DFT results

ordered Ga0.5Al0.5P (space group No. 115), H_{i}⁰, vs. pure elements, 32 atoms/cell
functional: PBE+D3(BJ)
remark: doubtful: it includes the strain energy of another functional's geometry
defect formation energy: 1.93 eV

ScInAl2O6 (space group R3), neutral Al-on-In antisite, 40-atom cell, from the pure elements
functional: PET-OMat-S (machine-learned potential)
defect formation energy: -3.13 eV

SnSr2S4 (space group No. 40), S_{Sn}⁰, vs. pure elements, 28 atoms/cell
functional: MACE-MPA-0 (machine-learned potential)
defect formation energy: 3.11 eV

Sr2BaP2O8 (space group No. 166), V_{Sr}⁰, vs. pure elements, 26 atoms/cell
functional: DFT (LDA)
remark: doubtful: it includes the strain energy of another functional's geometry
defect formation energy: 10.10 eV

ReMo3S8 (space group No. 44), V_{Mo}⁰ (site 1 of 2), vs. pure elements, 24 atoms/cell
functional: optB88-vdW
remark: doubtful: it includes the strain energy of another functional's geometry
defect formation energy: 5.79 eV

InBAs2 (space group P3m1), neutral As vacancy (3-fold site), 36-atom cell, from the pure elements
functional: PBE+D3
remark: doubtful: it includes the strain energy of another functional's geometry
defect formation energy: -1.06 eV

ZrPCl (space group No. 156), V_{Cl}⁰, 27-atom supercell at +2.4% equibiaxial strain parallel to (0001), pure elements as reservoirs
functional: PBE+D3(BJ)
defect formation energy: 3.94 eV

NbTiSi4 (space group No. 38), V_{Si}⁰ (site 2 of 4), vs. pure elements, 30 atoms/cell
functional: SevenNet-l3i5 (machine-learned potential)
defect formation energy: 0.98 eV